Simulation summary

[AM05] hexagonal Hf2TiS3 (space group P-62c, hexagonal) (remark: doubtful: it includes the strain energy of another functional's geometry): mixing enthalpy with respect to P-6m2 TiS and P-6m2 HfS = 17.70 meV atom⁻¹
[PET-MAD-S 1.6+D3(BJ) (machine-learned potential)] rhombohedral Cs2InBiI6 (space group R-3, rhombohedral) (remark: without LO-TO splitting): highest phonon wavenumber at q = 0 (without LO–TO splitting) = 118 cm⁻¹